First-principles data

At the DFT (LDA) level, hexagonal wurtzite Zn₀.₆₇Mg₀.₃₃O with 8.33% anion-site S doping (stress-free, one quasi-random Zn32Mg16O44S4 cell, single domain) (remark: the same calculation in r2SCAN+rVV10 missed its lab check) shows a piezoelectric strain constant d33 of 13.8 pm/V, a piezoelectric strain constant d31 of -6.5 pm/V, a piezoelectric strain constant d15 of -11.8 pm/V and a d33,f with in-plane substrate clamping, along c of 6.95 pm/V.